Task: estimate the LDA result for CH₇N₇O₄ (Pc, #7) (under biaxial strain of +1.2% in the (001) plane) (remark: doubtful).
Answer: electron effective mass m* 6.40 m₀

Q: What does TASK give for FrCrSe₂ (R3̄m, #166)?
A: The calculated band-gap energy is 0.91 eV.

Task: estimate the r²SCAN result for NiTaF₆ (I4/mmm, #139) (remark: doubtful: this method may have relaxed the cell to another structure than the given one).
Answer: N(E) within ~0.4 eV of EF 0.684 states/eV per atom and spin polarisation in the vicinity of the Fermi level -76.44 %

Q: What does r2SCAN+rVV10 give for Mo₄Te₇Se (Cm, #8) (under biaxial strain of -2.4% in the (100) plane)?
A: The hole conductivity effective mass (directional harmonic mean) is 0.832 m₀, the elastic strain energy is 15.65 meV/atom and the average in-plane stress (σxx + σyy)/2 (tensile > 0) is -4.185 GPa.